Computed values

Calculations on Co3Ga (space group Pm-3m) with LDA yield a net spin moment of 0.9 μ_B/atom. Calculations on Ni-site Te (Te_Ni) in perovskite LaNiO3 (space group R-3c) (dopant: Te, 25%) with HSE06 yield a net spin magnetic moment per cell of 6 Bohr magnetons and a largest local magnetic moment (spin contribution) of 1.740 Bohr magnetons.